First-principles data

With r2SCAN+U+rVV10, we obtain for RbCoMoCl6 [C2, #5] a Cl 3p orbital occupancy per atom of 5.5 and an occupied Cl 3p band centre relative to the VBM of -2.39 eV.

Calculations on Ca2TiRh4As3 [P-4m2, #115] with r2SCAN yield a stiffness coefficient c11 of 184 GPa, a stiffness coefficient c12 of 104 GPa, a stiffness coefficient c13 of 106 GPa, a stiffness coefficient c33 of 215 GPa, a stiffness coefficient c44 of 40.9 GPa and a stiffness coefficient c66 of 73.2 GPa.

With r2SCAN+rVV10, we obtain for Cs3Bi3NpSe8 [R-3m, #166] a maximum spin moment within an atomic sphere of 3.07 μB.

Calculations on Cd3MnBr8 [R-3m] with HSE06 yield a largest magnitude of the magnetisation integrated over one Mn-centred atomic sphere of 4.58 μB.